First-principles data

1. tetragonal PtS: r²SCAN cohesive energy including spin-orbit coupling 4.56 eV atom⁻¹ [lab value: cohesive energy = 4.83 eV per atom]